scalar-relativistic CCSD(T) predicts that the Cu–Ta pair (neutral atoms, isolated) (lowest electronic state found, head-on collision, vs. center-of-mass energy) (remark: not checked against measurements) has a distance of closest approach (at 300 eV) of 0.856 Å. scalar-relativistic PBE0 predicts that the Hf–Re pair (neutral atoms, isolated) (lowest electronic state found, head-on collision, vs. center-of-mass energy) (remark: not checked against measurements) has a distance of closest approach (at 300 eV) of 0.972 Å, a distance of closest approach (at 1000 eV) of 0.753 Å and a distance of closest approach (at 3000 eV) of 0.575 Å. scalar-relativistic r2SCAN predicts that the P–K pair (neutral atoms, isolated) (lowest electronic state found, head-on collision, vs. center-of-mass energy) (remark: not checked against measurements) has a distance of closest approach (at 1000 eV) of 0.4372 Å and a distance of closest approach (at 3000 eV) of 0.2761 Å. scalar-relativistic LDA gives the Xe–Hg pair (neutral atoms, isolated) (lowest electronic state found, head-on collision, vs. center-of-mass energy) (remark: not checked against measurements) a distance of closest approach (at 1000 eV) of 0.782 Å and a distance of closest approach (at 3000 eV) of 0.574 Å. scalar-relativistic r2SCAN predicts that the Li–In pair (neutral atoms, isolated) (lowest electronic state found, head-on collision, vs. center-of-mass energy) (remark: not checked against measurements) has a distance of closest approach (at 1000 eV) of 0.330 Å and a distance of closest approach (at 3000 eV) of 0.1976 Å. scalar-relativistic ωB97M-V predicts that the Au–Tl pair (neutral atoms, isolated) (lowest electronic state found, head-on collision, vs. center-of-mass energy) (remark: not checked against measurements) has a distance of closest approach (at 300 eV) of 1.061 Å, a distance of closest approach (at 1000 eV) of 0.803 Å and a distance of closest approach (at 3000 eV) of 0.602 Å. scalar-relativistic ωB97M-V predicts that the Li–Ta pair (neutral atoms, isolated) (lowest electronic state found, head-on collision, vs. center-of-mass energy) (remark: not checked against measurements; lacks spin-orbit coupling, which matters here) has a distance of closest approach (at 1 eV) of 1.830 Å, a distance of closest approach (at 3 eV) of 1.592 Å, a distance of closest approach (at 10 eV) of 1.248 Å, a distance of closest approach (at 30 eV) of 1.000 Å and a distance of closest approach (at 100 eV) of 0.741 Å. scalar-relativistic MP2 gives the H–Sn pair (neutral atoms, isolated) (lowest electronic state found, head-on collision, vs. center-of-mass energy) (remark: not checked against measurements) a distance of closest approach (at 1 eV) of 1.237 Å, a distance of closest approach (at 3 eV) of 1.152 Å, a distance of closest approach (at 10 eV) of 0.982 Å, a distance of closest approach (at 30 eV) of 0.766 Å, a distance of closest approach (at 100 eV) of 0.526 Å and a distance of closest approach (at 300 eV) of 0.3546 Å. scalar-relativistic ωB97M-V gives the Al–Pd pair (neutral atoms, isolated) (lowest electronic state found, head-on collision, vs. center-of-mass energy) (remark: not checked against measurements) a distance of closest approach (at 1000 eV) of 0.521 Å and a distance of closest approach (at 3000 eV) of 0.3513 Å. scalar-relativistic Hartree-Fock predicts that an isolated pair of neutral Ne and Al atoms (lowest electronic state found, head-on collision, by centre-of-mass energy) (remark: not checked against measurements) has a distance of closest approach (at 1 eV) of 1.989 Å, a distance of closest approach (at 3 eV) of 1.562 Å, a distance of closest approach (at 10 eV) of 1.239 Å, a distance of closest approach (at 30 eV) of 1.008 Å, a distance of closest approach (at 100 eV) of 0.778 Å and a distance of closest approach (at 300 eV) of 0.536 Å. scalar-relativistic PBE0 gives the Al–Ru pair (neutral atoms, isolated) (lowest electronic state found, head-on collision, vs. center-of-mass energy) (remark: not checked against measurements) a distance of closest approach (at 1000 eV) of 0.514 Å and a distance of closest approach (at 3000 eV) of 0.3448 Å. scalar-relativistic PBE0 gives an isolated pair of neutral Te and Ir atoms (lowest electronic state found, head-on collision, by centre-of-mass energy) (remark: not checked against measurements) a distance of closest approach (at 300 eV) of 1.013 Å, a distance of closest approach (at 1000 eV) of 0.760 Å and a distance of closest approach (at 3000 eV) of 0.560 Å. scalar-relativistic r2SCAN gives an isolated system of two neutral potassium atoms (lowest electronic state found, head-on collision, vs. center-of-mass energy) (remark: not checked against measurements) a distance of closest approach (at 1000 eV) of 0.4686 Å and a distance of closest approach (at 3000 eV) of 0.3037 Å. scalar-relativistic r2SCAN gives an isolated pair of neutral V and Ru atoms (lowest electronic state found, head-on collision, by centre-of-mass energy) (remark: not checked against measurements) a distance of closest approach (at 300 eV) of 0.795 Å, a distance of closest approach (at 1000 eV) of 0.592 Å and a distance of closest approach (at 3000 eV) of 0.4087 Å. scalar-relativistic LDA predicts that the B–Y pair (neutral atoms, isolated) (lowest electronic state found, head-on collision, vs. center-of-mass energy) (remark: not checked against measurements) has a distance of closest approach (at 1000 eV) of 0.3734 Å and a distance of closest approach (at 3000 eV) of 0.227 Å. scalar-relativistic MP2 gives the Sc–Xe pair (neutral atoms, isolated) (lowest electronic state found, head-on collision, vs. center-of-mass energy) (remark: not checked against measurements) a distance of closest approach (at 1000 eV) of 0.614 Å and a distance of closest approach (at 3000 eV) of 0.4251 Å. scalar-relativistic LDA gives the Mg–Tc pair (neutral atoms, isolated) (lowest electronic state found, head-on collision, vs. center-of-mass energy) (remark: not checked against measurements) a distance of closest approach (at 1 eV) of 1.889 Å, a distance of closest approach (at 3 eV) of 1.742 Å, a distance of closest approach (at 10 eV) of 1.506 Å, a distance of closest approach (at 30 eV) of 1.253 Å, a distance of closest approach (at 100 eV) of 0.979 Å and a distance of closest approach (at 300 eV) of 0.725 Å. scalar-relativistic r2SCAN predicts that the V–Cu pair (neutral atoms, isolated) (lowest electronic state found, head-on collision, vs. center-of-mass energy) (remark: not checked against measurements; r2SCAN's free V atom has a configuration that isn't the lowest in CCSD(T)) has a distance of closest approach (at 1 eV) of 1.720 Å, a distance of closest approach (at 3 eV) of 1.605 Å, a distance of closest approach (at 10 eV) of 1.394 Å, a distance of closest approach (at 30 eV) of 1.176 Å, a distance of closest approach (at 100 eV) of 0.933 Å and a distance of closest approach (at 300 eV) of 0.715 Å. scalar-relativistic ωB97M-V gives the Ca–Se pair (neutral atoms, isolated) (lowest electronic state found, head-on collision, vs. center-of-mass energy) (remark: not checked against measurements) a distance of closest approach (at 1000 eV) of 0.535 Å and a distance of closest approach (at 3000 eV) of 0.3667 Å. scalar-relativistic ωB97M-V gives an isolated pair of neutral Si and Zn atoms (lowest electronic state found, head-on collision, by centre-of-mass energy) (remark: not checked against measurements) a distance of closest approach (at 1 eV) of 1.841 Å, a distance of closest approach (at 3 eV) of 1.685 Å, a distance of closest approach (at 10 eV) of 1.440 Å, a distance of closest approach (at 30 eV) of 1.172 Å, a distance of closest approach (at 100 eV) of 0.895 Å and a distance of closest approach (at 300 eV) of 0.687 Å. scalar-relativistic MP2 predicts that the Ga–I pair (neutral atoms, isolated) (lowest electronic state found, head-on collision, vs. center-of-mass energy) (remark: not checked against measurements) has a distance of closest approach (at 1 eV) of 1.877 Å, a distance of closest approach (at 3 eV) of 1.801 Å, a distance of closest approach (at 10 eV) of 1.635 Å, a distance of closest approach (at 30 eV) of 1.410 Å, a distance of closest approach (at 100 eV) of 1.129 Å and a distance of closest approach (at 300 eV) of 0.894 Å. scalar-relativistic r2SCAN predicts that the Cr–Ta pair (neutral atoms, isolated) (lowest electronic state found, head-on collision, vs. center-of-mass energy) (remark: not checked against measurements) has a distance of closest approach (at 300 eV) of 0.833 Å, a distance of closest approach (at 1000 eV) of 0.626 Å and a distance of closest approach (at 3000 eV) of 0.452 Å. scalar-relativistic CCSD(T) predicts that the Pt–Pb pair (neutral atoms, isolated) (lowest electronic state found, head-on collision, vs. center-of-mass energy) (remark: not checked against measurements) has a distance of closest approach (at 300 eV) of 1.059 Å. scalar-relativistic r2SCAN gives the He–Cr pair (neutral atoms, isolated) (lowest electronic state found, head-on collision, vs. center-of-mass energy) (remark: not checked against measurements) a distance of closest approach (at 1000 eV) of 0.2158 Å and a distance of closest approach (at 3000 eV) of 0.1133 Å. scalar-relativistic Hartree-Fock predicts that the Rb–Ba pair (neutral atoms, isolated) (lowest electronic state found, head-on collision, vs. center-of-mass energy) (remark: not checked against measurements) has a distance of closest approach (at 1 eV) of 3.284 Å, a distance of closest approach (at 3 eV) of 2.648 Å, a distance of closest approach (at 10 eV) of 2.119 Å, a distance of closest approach (at 30 eV) of 1.707 Å, a distance of closest approach (at 100 eV) of 1.308 Å and a distance of closest approach (at 300 eV) of 0.980 Å. scalar-relativistic ωB97M-V predicts that the Ga–Au pair (neutral atoms, isolated) (lowest electronic state found, head-on collision, vs. center-of-mass energy) (remark: not checked against measurements) has a distance of closest approach (at 1 eV) of 1.840 Å, a distance of closest approach (at 3 eV) of 1.760 Å, a distance of closest approach (at 10 eV) of 1.602 Å, a distance of closest approach (at 30 eV) of 1.400 Å, a distance of closest approach (at 100 eV) of 1.148 Å and a distance of closest approach (at 300 eV) of 0.908 Å. scalar-relativistic CCSD(T) gives the S–Zr pair (neutral atoms, isolated) (lowest electronic state found, head-on collision, vs. center-of-mass energy) (remark: not checked against measurements) a distance of closest approach (at 3000 eV) of 0.3607 Å. scalar-relativistic Hartree-Fock predicts that the Ba–Os pair (neutral atoms, isolated) (lowest electronic state found, head-on collision, vs. center-of-mass energy) (remark: not checked against measurements; lacks spin-orbit coupling, which matters here) has a distance of closest approach (at 3 eV) of 2.088 Å, a distance of closest approach (at 10 eV) of 1.788 Å, a distance of closest approach (at 30 eV) of 1.540 Å and a distance of closest approach (at 100 eV) of 1.269 Å. scalar-relativistic PBE0 predicts that the Al–Ba pair (neutral atoms, isolated) (lowest electronic state found, head-on collision, vs. center-of-mass energy) (remark: not checked against measurements) has a distance of closest approach (at 1000 eV) of 0.553 Å and a distance of closest approach (at 3000 eV) of 0.3713 Å. scalar-relativistic ωB97M-V gives the Be–Ar pair (neutral atoms, isolated) (lowest electronic state found, head-on collision, vs. center-of-mass energy) (remark: not checked against measurements) a distance of closest approach (at 1 eV) of 2.120 Å, a distance of closest approach (at 3 eV) of 1.629 Å, a distance of closest approach (at 10 eV) of 1.263 Å, a distance of closest approach (at 30 eV) of 0.995 Å, a distance of closest approach (at 100 eV) of 0.696 Å and a distance of closest approach (at 300 eV) of 0.4519 Å. scalar-relativistic MP2 gives the H–Os pair (neutral atoms, isolated) (lowest electronic state found, head-on collision, vs. center-of-mass energy) (remark: not checked against measurements; lacks spin-orbit coupling, which matters here) a distance of closest approach (at 1 eV) of 1.138 Å, a distance of closest approach (at 3 eV) of 1.070 Å, a distance of closest approach (at 10 eV) of 0.930 Å, a distance of closest approach (at 30 eV) of 0.752 Å and a distance of closest approach (at 100 eV) of 0.544 Å. scalar-relativistic Hartree-Fock predicts that an isolated pair of neutral Sr and Hg atoms (lowest electronic state found, head-on collision, by centre-of-mass energy) (remark: not checked against measurements) has a distance of closest approach (at 1 eV) of 2.898 Å, a distance of closest approach (at 3 eV) of 2.386 Å, a distance of closest approach (at 10 eV) of 1.933 Å, a distance of closest approach (at 30 eV) of 1.570 Å, a distance of closest approach (at 100 eV) of 1.234 Å and a distance of closest approach (at 300 eV) of 0.974 Å.